DFT results

* Pt₉Sr₂Ba (space group No. 166): r2SCAN meta-GGA plasma frequency 3.12 eV, rms Fermi velocity 3.88 ×10⁵ m/s, resistivity times mean free path 21.5 ×10⁻¹⁶ Ω m², lowest plasma frequency 2.13 eV, highest plasma frequency 3.51 eV, resistivity times mean free path along best axis 17.5 ×10⁻¹⁶ Ω m²
* Zn₅Co₂La (space group No. 71): r2SCAN meta-GGA plasma frequency 3.73 eV, rms Fermi velocity 4.31 ×10⁵ m/s, resistivity times mean free path 16.3 ×10⁻¹⁶ Ω m², lowest plasma frequency 2.94 eV, highest plasma frequency 4.68 eV, resistivity times mean free path along best axis 11.0 ×10⁻¹⁶ Ω m²
* SrFeCoSi2 (space group I-4m2): r2SCAN meta-GGA plasma frequency 2.88 eV, rms Fermi velocity 3.67 ×10⁵ m/s, resistivity times mean free path 24.1 ×10⁻¹⁶ Ω m², lowest plasma frequency 2.79 eV, highest plasma frequency 3.07 eV, resistivity times mean free path along best axis 23.4 ×10⁻¹⁶ Ω m²
* Ag₁₀YBa (space group No. 47): r2SCAN meta-GGA plasma frequency 4.54 eV, rms Fermi velocity 5.80 ×10⁵ m/s, resistivity times mean free path 15.8 ×10⁻¹⁶ Ω m², lowest plasma frequency 3.36 eV, highest plasma frequency 6.12 eV, resistivity times mean free path along best axis 9.98 ×10⁻¹⁶ Ω m²
* LaPtAl5 (space group P4/mmm): r2SCAN meta-GGA plasma frequency 5.12 eV, rms Fermi velocity 7.32 ×10⁵ m/s, resistivity times mean free path 14.7 ×10⁻¹⁶ Ω m², lowest plasma frequency 3.59 eV, highest plasma frequency 5.73 eV, resistivity times mean free path along best axis 12.2 ×10⁻¹⁶ Ω m²
* Al₃AgLa₃ (space group No. 12): r2SCAN meta-GGA plasma frequency 2.28 eV, rms Fermi velocity 2.87 ×10⁵ m/s, resistivity times mean free path 30.0 ×10⁻¹⁶ Ω m², lowest plasma frequency 2.08 eV, highest plasma frequency 2.61 eV, resistivity times mean free path along best axis 25.8 ×10⁻¹⁶ Ω m²
* AlCuLuLi (space group No. 216): r2SCAN meta-GGA plasma frequency 1.31 eV, rms Fermi velocity 3.05 ×10⁵ m/s, resistivity times mean free path 88.7 ×10⁻¹⁶ Ω m²
* SnGaRh₃Ca (space group No. 187): r2SCAN meta-GGA plasma frequency 5.11 eV, rms Fermi velocity 6.14 ×10⁵ m/s, resistivity times mean free path 12.7 ×10⁻¹⁶ Ω m², lowest plasma frequency 2.82 eV, highest plasma frequency 7.90 eV, resistivity times mean free path along best axis 5.73 ×10⁻¹⁶ Ω m²
* Ag3CrCl8 (space group C222): r2SCAN+U+rVV10 plasma frequency 1.68 eV, rms Fermi velocity 2.19 ×10⁵ m/s, resistivity times mean free path 48.3 ×10⁻¹⁶ Ω m², lowest plasma frequency 0.27 eV, highest plasma frequency 2.09 eV, resistivity times mean free path along best axis 32.7 ×10⁻¹⁶ Ω m²
* InAu₃Y₂ (space group No. 69): r2SCAN meta-GGA plasma frequency 4.38 eV, rms Fermi velocity 5.73 ×10⁵ m/s, resistivity times mean free path 16.2 ×10⁻¹⁶ Ω m², lowest plasma frequency 3.95 eV, highest plasma frequency 4.97 eV, resistivity times mean free path along best axis 12.1 ×10⁻¹⁶ Ω m²
* WNi6Al (space group P4/mmm): r2SCAN meta-GGA plasma frequency 2.70 eV, rms Fermi velocity 1.94 ×10⁵ m/s, resistivity times mean free path 15.7 ×10⁻¹⁶ Ω m², lowest plasma frequency 2.14 eV, highest plasma frequency 2.95 eV, resistivity times mean free path along best axis 12.5 ×10⁻¹⁶ Ω m²
* SnInNb₁₄ (space group No. 65): r2SCAN meta-GGA plasma frequency 4.51 eV, rms Fermi velocity 3.64 ×10⁵ m/s, resistivity times mean free path 9.52 ×10⁻¹⁶ Ω m², lowest plasma frequency 3.83 eV, highest plasma frequency 5.61 eV, resistivity times mean free path along best axis 6.37 ×10⁻¹⁶ Ω m²
* PtNiGe₂ (space group No. 26): r2SCAN meta-GGA plasma frequency 4.33 eV, rms Fermi velocity 6.31 ×10⁵ m/s, resistivity times mean free path 17.5 ×10⁻¹⁶ Ω m², lowest plasma frequency 3.43 eV, highest plasma frequency 4.74 eV, resistivity times mean free path along best axis 14.7 ×10⁻¹⁶ Ω m²
* CaNi5Ga7 (space group Imm2): r2SCAN meta-GGA plasma frequency 3.43 eV, rms Fermi velocity 3.62 ×10⁵ m/s, resistivity times mean free path 16.6 ×10⁻¹⁶ Ω m², lowest plasma frequency 3.07 eV, highest plasma frequency 3.94 eV, resistivity times mean free path along best axis 14.1 ×10⁻¹⁶ Ω m²
* Mn₂AgSe₄ (space group No. 227): r2SCAN meta-GGA plasma frequency 2.23 eV, rms Fermi velocity 3.31 ×10⁵ m/s, resistivity times mean free path 36.5 ×10⁻¹⁶ Ω m², spin polarisation of current 100 %
* Ga₃Zn₄AuBa₂ (space group No. 115): r2SCAN meta-GGA plasma frequency 4.38 eV, rms Fermi velocity 6.46 ×10⁵ m/s, resistivity times mean free path 17.7 ×10⁻¹⁶ Ω m², lowest plasma frequency 3.17 eV, highest plasma frequency 4.87 eV, resistivity times mean free path along best axis 14.2 ×10⁻¹⁶ Ω m²